compound, case, method, remark, log10 of the first-order pre-exponential factor for reaction of the adsorbed species in s⁻¹ at 250 °C, "log10 k_fwd (k_fwd in s⁻¹, adsorbed reactant) at 250 °C"
amorphous SiO2 with 4.1 OH per nm², "reaction O-H* + Si3H8 → O-SiH2(SiH3)* + SiH4, 1.45 nm² cell, gas at 10 Pa", transition-state theory on r²SCAN+rVV10, this method missed its lab check on sticking probabilities; one patch of a glass that a learned potential made; the slab has a lower form; with estimated vibrations, 11.7, -5.2